Simulation summary

| formula | system | functional | remark | E(heaped or upright) − E(flat-lying) [eV] |
|---|---|---|---|---|
| Pt cluster with 5 atoms on θ-TaN(0001), the next N sites being fully occupied by NH | non-reacted adsorption configuration | RPBE | the same calculation in r2SCAN+rVV10 missed its lab check; a lower flat form between the capping groups may have been missed; another search's cluster is lower in this method; a larger cell may hold a lower, longer shape; rests on an intact structure that is metastable against reacting with the surface; an idealized termination | -0.66 |